Compound	Space group	System	Functional	Mean atomic volume [Å³/atom]
monoclinic PbGeSSe	Pm, No. 6	-1.2% biaxial strain in the (001) plane	rev-vdW-DF2	24.7
tetragonal Al$_{2}$BiLuO$_{6}$	P4/mmm, No. 123	-	MACE-MPA-0 (machine-learned potential)	10.4